Simulation summary

Compound; Symmetry; System; Theory; Remark; Result
OsSi; Pm-3m; free-standing 1.18 nm diameter [110] nanowire, 36 atoms per repeat, as Os18Si18; DFT (r2SCAN); "magnetic here, unlike the bulk, perhaps spuriously; functionals differ widely on its moments; its moments gain little, and may vanish with more k-points"; "max. site magnetic moment 0.33 μB; lowest signed atom-resolved magnetic moment (positive along the largest moment) -0.33 μB; summed site magnetic moments Σm_i per 36-atom cell 0.60 μB"
TaN; P-6m2; cleavage through a sheet of Mo on Ta sites in the (10-10) plane, WC-type structure, 2.95 Mo per nm² or 1 per 4 primitive cells of the plane, neutral cell, cut between atomic planes 1.70 Å apart, with N outermost on one side and Ta on the other; DFT (r2SCAN); r2SCAN probably overstates the clean faces' magnetism; "maximum local magnetic moment at a rigid opening of 0.65 Å 0.55 μB; maximum local magnetic moment at a rigid opening of 0.9 Å 0.77 μB; maximum local magnetic moment at a rigid opening of 1.4 Å 0.63 μB; maximum local magnetic moment at a rigid opening of 2.2 Å 0.88 μB; largest magnetic moment on any atom after complete rigid separation 0.76 μB"
cubic vanadium; Im-3m, no. 229; cleavage on the (100) plane, interlayer spacing 1.49 Å at the cleavage plane; DFT (r2SCAN); r2SCAN probably overstates the clean faces' magnetism; "maximum local magnetic moment at a rigid opening of 0.45 Å 0.66 μB; maximum local magnetic moment at a rigid opening of 0.6 Å 0.94 μB; maximum local magnetic moment at a rigid opening of 0.8 Å 1.05 μB; maximum local magnetic moment at a rigid opening of 0.84 Å 1.07 μB; maximum local magnetic moment at a rigid opening of 1.05 Å 1.14 μB; maximum local magnetic moment at a rigid opening of 1.4 Å 1.20 μB"